Simulation summary

lone Ta ad-atom directly on MgO(100), with no layer in between
functional: PBEsol
remark: the same calculation in r2SCAN+rVV10 missed its lab check on barriers; functionals disagree on its spin
minimum activation energy for surface diffusion by hopping: 0.718 eV

isolated Hf adatom on a 1T-HfS2 monolayer
functional: r²SCAN+rVV10
remark: this method missed its lab check on barriers; may depend on the cell and k-mesh; assumes that the spin changes freely along the path
minimum activation energy for surface diffusion by hopping: 0.823 eV

individual Hf atom on the (100) surface of Ni
functional: r²SCAN+rVV10
remark: this method missed its lab check on barriers
minimum activation energy for surface diffusion by hopping: 0.632 eV
adatom–surface atom exchange barrier, E_ex: 1.076 eV

one Zn atom adsorbed on the (0001) face of Ru whose fcc hollows are saturated with H
functional: RPBE
remark: the same calculation in r2SCAN+rVV10 missed its lab check on barriers; it may desorb before it hops
minimum activation energy for surface diffusion by hopping: 0.053 eV

Ir/Pt(111) (single adatom, 1.5% biaxial tensile strain)
functional: PBEsol
remark: not checked against measurements; functionals disagree on its spin
minimum activation energy for surface diffusion by hopping: 0.515 eV

individual Ge atom on the (211) surface of W
functional: PBEsol
remark: the same calculation in r2SCAN+rVV10 missed its lab check on barriers
minimum activation energy for surface diffusion by hopping: 0.467 eV
activation energy for adatom hopping in the second easiest direction: 1.594 eV

single Co adatom on a single pseudomorphic layer of Ru on Mo(110)
functional: RPBE
remark: not checked against measurements; the adatom is partly embedded, or the surface buckles under it; probably depends on the cell's size; the added element's arrangement is assumed
minimum activation energy for surface diffusion by hopping: 0.443 eV
adatom–surface atom exchange barrier, E_ex: 0.561 eV

a single Pd adatom on 4H-SiC(0001), with one H on each top Si atom
functional: r²SCAN+rVV10
remark: this method missed its lab check on barriers
minimum activation energy for surface diffusion by hopping: 0.195 eV

individual Hf atom on the (111) surface of Pd
functional: RPBE
remark: the same calculation in r2SCAN+rVV10 missed its lab check on barriers; the slab's magnetism may be an artefact
minimum activation energy for surface diffusion by hopping: 0.085 eV

isolated B adatom on clean, distorted cubic TaN(100)
functional: rev-vdW-DF2
remark: the same calculation in r2SCAN+rVV10 missed its lab check on barriers; a lower site may have been missed; the adatom is metastable, as it's lower once it enters or rearranges the surface; it may sink or react before it hops; a soft, vacancy-free slab, unlike the real crystal
minimum activation energy for surface diffusion by hopping: 1.911 eV
activation energy for adatom hopping in the second easiest direction: 2.024 eV

individual Cr atom on the (100) surface of Au
functional: r²SCAN+rVV10
remark: this method missed its lab check on barriers
minimum activation energy for surface diffusion by hopping: 0.690 eV
adatom–surface atom exchange barrier, E_ex: 0.315 eV

one B atom adsorbed on bare NiSi(010) (Pnma, b < a and b < c)
functional: r²SCAN+rVV10
remark: this method missed its lab check on barriers; a lower route may have been missed; it lies within the top layers, so is no ordinary adatom; probably depends on the cell's size; the thin slab distorts; the surface is metastable, as it has a lower form
minimum activation energy for surface diffusion by hopping: 0.919 eV

single Bi adatom on 1L-MoSe2
functional: r²SCAN+rVV10 in VASP
remark: this method missed its lab check on barriers
minimum activation energy for surface diffusion by hopping: 0.023 eV

a single Zn adatom on bare monoclinic HfO2(-111)
functional: r²SCAN+rVV10
remark: this method missed its lab check on barriers; a lower route may have been missed
minimum activation energy for surface diffusion by hopping: 0.317 eV
activation energy for adatom hopping in the second easiest direction: 0.330 eV

individual Ag atom on the (110) surface of Al
functional: r²SCAN+rVV10
remark: this method missed its lab check on barriers
minimum activation energy for surface diffusion by hopping: 0.517 eV
activation energy for adatom hopping in the second easiest direction: 0.877 eV
adatom–surface atom exchange barrier, E_ex: 0.381 eV

individual Nb atom on the (0001) surface of Os
functional: PBEsol
remark: the same calculation in r2SCAN+rVV10 missed its lab check on barriers
minimum activation energy for surface diffusion by hopping: 0.531 eV